{"formula": "a-In-Ga-O (cation ratio In:Ga = 3:1)", "case": "In atom (bonded to 5 O; to 6 O without the defect; 3.63 Å from the defect) at interstitial H (charge -1; as H on metal; nearest metals In at 1.8 Å, In at 2.0 Å, Ga at 3.3 Å, Ga at 3.4 Å and Ga at 3.5 Å)", "xc": "r²SCAN", "remark": "not checked against measurements; a learned potential made the glass; usually not the lowest form at this charge; includes a lasting rearrangement of the glass; without the cell's charged background, about 0.2 eV higher per unit of positive charge; with the core hole its sign may differ", "initial-state indium 1s core-electron binding energy minus its mean value in the film without defects [eV]": 0.08, "In 1s binding energy shift without final-state effects, relative to the same atom in the absence of the defect [eV]": 0.04}
{"formula": "non-crystalline In–Ga–Zn oxide with [In]:[Ga]:[Zn] = 4:2:3", "case": "O atom (bonded to 1 In and 2 Ga; 3.56 Å from the defect) at an O vacancy holding one H (charge -1; as H on metal; the missing O was bonded to 3 In; nearest metals In at 1.7 Å, In at 2.1 Å, In at 2.3 Å, Ga at 3.0 Å and Zn at 3.1 Å)", "xc": "HSE06 on r2SCAN geometries", "remark": "such values missed their lab check; a learned potential made the glass; it may ionize in a larger cell; metals trap two of the electrons, and in HSE06 such forms are almost never as stable as charge +1", "C_Q (e²qQ/h) of ¹⁷O [MHz]": 5.60}
{"formula": "the Σ41 (910)[001] symmetric tilt grain boundary in bcc Mo", "xc": "r²SCAN", "remark": "may depend on the cell's size", "largest cavity radius, center to nearest nucleus [angstrom]": 2.33}
{"formula": "solid In(C5H6ClO2)3 (C5H6ClO2 has SMILES CC(=O)C(Cl)=C(C)[O-])", "case": "molecular solid in C2/c, primitive cell of 2 formula units, assumed to pack like the corresponding iron compound", "xc": "r2SCAN-D4//rev-vdW-DF2", "remark": "the same calculation in rev-vdW-DF2 missed its lab check on differences between like compounds", "electronic energy change on sublimation (no vibrational terms) [kJ mol⁻¹]": 142.8, "enthalpy of sublimation at 298 K, estimated as the static sublimation energy minus 2RT [kJ mol⁻¹]": 137.9, "dispersion component (D4) of the static energy of sublimation [kJ mol⁻¹]": 92.3}
{"formula": "free-standing rs-MgO(100) (bulk space group Fm-3m, thickness of 8 cation layers)", "case": "2×2 supercell, 2 HF adsorbed on each surface per 35 Å² cell", "xc": "r2SCAN+rVV10", "remark": "the same calculation in HSE06 missed its lab check; sensitive to the arrangement of H; the k-mesh can miss a band edge", "bulk-referenced ionization potential (average of the two surfaces) [eV]": 6.58}
{"formula": "ordered In0.125Al0.875N", "sg": "Cm", "case": "Ti_i, alloy with an ordered atomic arrangement", "xc": "r²SCAN", "remark": "the spin is unsure; a lower state may be missing", "Ti site-projected magnetic moment inside the PAW augmentation sphere, defect charge +1 [Bohr magnetons]": 1.93}
{"formula": "gaseous TeH(NHMe)", "case": "name: hydrido(methylamido)tellurium", "xc": "ωB97X-D3(BJ)", "zero-point vibrational energy [eV]": 1.671, "lowest harmonic frequency [cm⁻¹]": 207, "highest normal-mode frequency (harmonic) [cm⁻¹]": 3599}
{"formula": "the aqueous equilibrium [Zn(H2O)6]²⁺ + C3H3NS ⇌ [Zn(C3H3NS)(H2O)5]²⁺ + H2O", "case": "ligand, in any protonation state: thiazole", "xc": "ωB97M-V/SMD//B3LYP-D4 with 12 explicit outer waters plus a DLPNO-CCSD(T) correction found without them", "remark": "the same calculation in ωB97M-V/SMD missed its lab check; the method's mean absolute error on like measurements is 2.3 log units", "decadic logarithm of the complexation constant at 25 °C": 3.8}
{"formula": "the gas-phase reaction LaCl3(py) → LaCl3 + pyridine", "case": "py: pyridine", "xc": "a collision-limit estimate on CCSD(T)//PBE0-D3(BJ)", "remark": "not checked against measurements", "log10 of the upper limit to the high-pressure-limit rate constant (s⁻¹) at 200 °C": 3.0, "log10 of the upper limit to the high-pressure-limit rate constant (s⁻¹) at 300 °C": 5.7, "log10 of the upper limit to the high-pressure-limit rate constant (s⁻¹) at 400 °C": 7.6}
{"formula": "clean W(110)", "case": "surface W atom (bonded to H and 10 W; level with the adsorbate-free surface's top heavy atom; one of 2 alike) beside reacted BuSH (split into C4H9S (on W) and H (on W)), adsorbed at an areal density of 0.88/nm²", "xc": "r2SCAN on r2SCAN+rVV10 geometries", "remark": "other products may be lower", "Bader effective charge of tungsten in the ground state [e]": 0.10, "Bader charge on W in the core-hole state, including the charge of the hole [e]": -0.48, "range of initial-state W 4f7/2 core-level shifts among like atoms (max − min) [eV]": 0.09}
{"formula": "solid Mo(C6H9N2O)2O2 (C6H9N2O has SMILES CC(C)([O-])n1cccn1)", "case": "molecular crystal, space group Cc, 2 formula units per primitive cell", "xc": "rev-vdW-DF2", "ρ_calc [g/cm³]": 1.670, "unit cell dimension along the unique axis [angstrom]": 7.528}
{"formula": "diamond cubic Si", "sg": "Fd-3m", "case": "interstitial Sc, in its lowest form at each charge", "xc": "DD-r2SCAN", "remark": "the spin is unsure", "relaxation volume ΔV_rel of the +1 charge state, Fermi energy at the valence band edge [Å^3]": 14.0, "V_rel (q = +1, EF = CBM) [Å^3]": 11.2, "formation energy shift per percent of tensile biaxial (001) strain, q = +1, at EF = EV [meV/%]": -109, "dE_f/dε for uniaxial stress ∥ [110] (ε > 0 in tension, q = +1, EF = E_VBM, min. over orientations) [meV/%]": -58, "maximum strain derivative of the defect formation energy over orientations, uniaxial tension along [110], charge state +1, Fermi level at the VBM [meV/%]": -45}
{"formula": "cobalt metal", "sg": "P63/mmc", "case": "mode I cleavage on (0001), cut across the 1.98 Å interlayer gap", "xc": "GGA-PBEsol", "cleavage stress σ at an opening of 1.05 Å (unrelaxed) [GPa]": 26.7, "cleavage stress σ at an opening of 1.4 Å (unrelaxed) [GPa]": 18.2, "cleavage stress σ at an opening of 1.9 Å (unrelaxed) [GPa]": 9.46, "cleavage stress σ at an opening of 2.6 Å (unrelaxed) [GPa]": 3.18, "cleavage stress σ at an opening of 3.6 Å (unrelaxed) [GPa]": 0.42}
{"formula": "gaseous AlH2(nPr)", "case": "name: dihydrido(propyl)aluminium", "xc": "ωB97X-D3(BJ)", "Al Hirshfeld charge [e]": 0.49, "net Hirshfeld charge on each monatomic H ligand of the central Al [e]": -0.17, "Hirshfeld charge on the propyl ligand [e]": -0.15}
{"formula": "non-crystalline In–Ga–Zn oxide with [In]:[Ga]:[Zn] = 10:1:1", "case": "O atom (bonded to 3 In and 1 Ga at 1.84 to 2.32 Å) (the higher in coupling of 2 such), no defects, quench #1", "xc": "r²SCAN", "remark": "such values missed their lab check; a learned potential made the glass", "C_Q (e²qQ/h) of ¹⁷O [MHz]": -1.85, "EFG tensor asymmetry": 0.56}
{"formula": "dissociation of an isolated CoH2F molecule into CoHF and H⁻ upon capture of a free electron", "xc": "CCSD(T)//ωB97X-D3(BJ)", "remark": "not checked against measurements; some of this molecule's thresholds have a large triples correction; a ground state's spin is unsure; a species has a lower, rearranged form", "thermodynamic energy threshold E_thr at 0 K [eV]": 0.21}